Formula; Symmetry; Theory; Conduction-band density of states effective mass [m₀]; Hole density-of-states effective mass [m₀]; Minimum interband spacing to the next-higher band over near-edge electron states [eV]; Smallest principal value of the conduction-band effective mass tensor [m₀]; Effective electron mass mn* in the direction of largest mass [m₀]; Absolute CBM offset between spin channels [eV]
CoCu2Sr2O2Se2; I4/mmm; r2SCAN+rVV10; 0.82; 4.73; 0.05; 1.14; 1.65; 0.00